DFT results

DFT-PBEsol gives cubic double perovskite caesium silver indium bromide (remark: doubtful: the cell is unstable against strain in DFT) an elastic constant C11 of -26.31 GPa, an elastic constant C12 of 56.32 GPa and an elastic constant C44 of 9.78 GPa.